We ran HSE06 on a SH-treated Si dangling bond (N3 back-bonded) near the Si3N4/GaN interface on the polar faces (1.0 Å into the amorphous Si3N4 from interface 2, the N face, (000-1), of GaN against Si3N4) (remark: one site in one model; a metastable level; the glass itself may hold the carrier; a lower structure may be missing; the passivant also bonds to other atoms; a nearby site is lower; a lower state of another sort isn't counted; this method missed its lab check) and found that its transition level above valence band of GaN (+1/0) is 0.68 eV. When an N vacancy with added 2 H near the interface of Al2O3 on GaN(0001) (6.2 Å into the GaN from interface 2, the N face, (000-1), of GaN against Al2O3) is calculated with HISS (remark: one site in one model; the same calculation in HSE06 missed its lab check), the transition level above valence band of GaN (+1/-1) is 3.71 eV. When the H-decorated V_N near the interface between SiO2 and the polar GaN surfaces (5.9 Å into the GaN from interface 2, the N face, (000-1), of GaN against SiO2) is calculated with r2SCAN (remark: one site in one model; the passivant doesn't stay bonded at the defect; the same calculation in HSE06 missed its lab check), the transition level above valence band of GaN (+2/0) is 1.65 eV. When an O vacancy near the interface of HfO2 on GaN(0001) (1.5 Å into the amorphous HfO2 from interface 2, the N face, (000-1), of GaN against HfO2, at a site bonded to 3 Hf) is calculated with HSE06 (remark: one site in one model; one charge is only metastable; the glass itself may hold the carrier; this method missed its lab check), the transition level above valence band of GaN (-1/-2) is 4.02 eV, the transition level below conduction band of GaN (-1/-2) is -0.81 eV, the transition level above valence band of amorphous HfO2 (-1/-2) is 4.78 eV and the transition level below conduction band of amorphous HfO2 (-1/-2) is 0.78 eV. When an N vacancy near the interface of Al2SiO5 on GaN(0001) (4.1 Å into the GaN from interface 1, the Ga face, (0001), of GaN against Al2SiO5, at a site bonded to 4 Ga) is calculated with HISS (remark: one site in one model; a metastable level in HSE06; the same calculation in HSE06 missed its lab check), the transition level above valence band of GaN (+3/+2) is 0.85 eV and the transition level above valence band of GaN (+2/+1) is 0.80 eV.